orthorhombic F2 O2 Sn3 [No. 36] (light: sun, lifetime: 1, gap: HSE06, bands: semilocal) was studied in AMSET (on r2SCAN's bands) (remark: without piezoelectric scattering), where its electron mobility in the cell equals 33.5 cm² V⁻¹ s⁻¹ and its hole mobility in the cell equals 8.3 cm² V⁻¹ s⁻¹.